tetragonal Al$_{5}$Ir$_{4}$Rh (P4/mmm), (1 1 0) facet, 6.3 Å film by DFT (PBEsol) -> specific surface energy 2.21 J/m^2
orthorhombic CuIMgP (Pmm2), neutral copper antisite on the phosphorus site, 32-atom cell, from the pure elements by LAK (remark: doubtful: it includes the strain energy of another functional's geometry) -> formation energy 1.31 eV
tetragonal GeHgTe$_{4}$Tl$_{2}$ (I-42m), (1 0 0) facet, 12.5 Å film by hybrid DFT (HSE06) -> calculated bandgap energy 1.09 eV
Ga4Al3InAs6Sb2 (Cm) by DFT (r2SCAN) -> average bond length from Al to its 4 closest atoms 2.522 Å, average bond length from In to its 4 closest atoms 2.632 Å
cubic MoPdTi$_{2}$ (Fm-3m) by DFT (r2SCAN) -> heat of formation -0.41 eV/atom
rhombohedral At$_{3}$Sb (R-3) by DFT (LDA) -> CBM effective mass 0.26 m_0
Pd4Zn2GaSn (P4/mmm), neutral Pd-on-Zn antisite (14-fold site), 32-atom cell by DFT (r2SCAN) -> avg. 1NN radial relaxation around the defect (+ outward, − inward) 0.028 Å, largest displacement of a host atom 0.208 Å
cubic CrCs$_{2}$F$_{6}$Na (Fm-3m) by PBEsol+DMFT -> largest lasting magnetic moment of any d shell in the paramagnetic regime 2.936 Bohr magnetons, maximum equal-time d-shell moment 3.016 Bohr magnetons
tetragonal Al$_{5}$Cu (P4/mmm), (1 0 1) facet, 13.6 Å film by hybrid DFT (HSE06) -> calculated bandgap energy 0.00 eV
tetragonal chromium(II) bromide (CrBr$_{2}$) (P4$_{2}$/mnm), (0 0 1) facet, 5.6 Å film by DFT (r2SCAN) -> magnetic moment 1.33 μB per atom
ScPd2In7 (I4/mmm), neutral C interstitial, 30-atom cell, from the pure elements by r2SCAN+D3(BJ)-ATM (remark: doubtful: it includes the strain energy of another functional's geometry) -> formation energy 1.75 eV
tetragonal CMgScY$_{2}$ (P4/mmm), neutral magnesium antisite on the scandium site, 40-atom cell by DFT (PBEsol) -> density of states N(E) averaged over approximately E$_{F}$ ± 0.4 eV 0.903 states/eV per atom
monoclinic CuScSrTe$_{3}$ (P2$_{1}$/m) by PET-OMAD-S (machine-learned potential) -> softest optical mode frequency at q = 0 (negative if unstable) 36.67 cm⁻¹
Mo2CoNi2Si4 (P-3m1), (11-20) surface, 7.5 Å film by HSEsol (remark: doubtful: it includes the strain energy of another functional's geometry) -> specific surface energy 2.17 J/m^2
tetragonal AuCa$_{5}$Zn$_{4}$ (P4/mmm), (1 1 0) facet, 7.6 Å film by SG4 -> calculated bandgap energy 0.00 eV
trigonal Ge$_{2}$SSnTe$_{2}$ (P3m1), neutral tin vacancy, 24-atom cell, from the pure elements by DFT (r2SCAN) -> formation energy 0.72 eV